First-principles data

When Pt1 S2 Se1 Sn2 Te3 [P3m1, #156] is calculated with PBE+D3(BJ), the density of states at the Fermi level is 0.321 states/eV per atom.
We ran DFT (PBE) on mercuric telluride (HgTe) [Fm-3m, #225] (lattice fixed to that of PbTe) and found that its density of states at the Fermi level is 0.916 states/eV per atom and its mean Fermi velocity is 5.252 10⁵ m/s.
We ran revPBE on SrHfBi2Sb4 [P4/mmm] (at 4 GPa) (remark: doubtful: the k-mesh, or the interpolation on it, may be too coarse) and found that its density of states at the Fermi level is 0.735 states/eV per atom.
When Pb1 Rh1 [P6_3/mmc, #194] is calculated with DFT (r2SCAN), the density of states at the Fermi level is 0.338 states/eV per atom and the mean Fermi velocity is 8.056 10⁵ m/s.